Calculated properties

crystal, space group, case, theory, "resistivity times mean free path, ρλ (along c) [10⁻¹⁶ Ω m²]"
TiCuAl₂, R3m, -, GGA-PBE, 29.76
NbTa₂CN₂, P6̄m2, -, GGA-PBEsol, 35.47
RuSe₂, P4₂/mnm, -, GGA-PBEsol, 32.28
AlB2-type HfB₂, P6/mmm, 4 GPa, GGA-PBEsol, 22.86
VTi₂C₂N, P3̄m1, -, GGA-PBEsol, 18.93
VMo₂N₃, R32, -, GGA-PBE, 6.053
LaNi₂P₂, I4/mmm, in the LaNi₂Ge₂ lattice, GGA-PBE, 11.85
CaNi2Si2, I4/mmm, -, GGA-PBEsol, 10.90